Calculated properties

Calculations on trigonal ordered AlP$_{0.5}$As$_{0.5}$ (P3m1) (+2.4% (0001) biaxial strain) with PBEsol yield a wavenumber of the lowest-lying optical phonon at the Brillouin zone centre (negative if imaginary) of 84.43 cm-1, an average κ$_{L}$ at room temperature of 42.82 W/mK, a κ$_{lat}$ ⊥ c at room temperature of 48.15 W/mK, a κ$_{L}$,c(300 K) of 32.16 W/mK and a mean phonon thermal conductivity κ$_{ph}$ at room temperature, excluding phonon-isotope scattering of 42.82 W/mK.